DFT results

Task: estimate the r2SCANh result for Ca4H5F3 (P-43m) (remark: doubtful: it includes the strain energy of another functional's geometry).
Answer: enthalpy of mixing ΔH_mix from the Fm-3m end members CaF2 and CaH2 5.726 meV per atom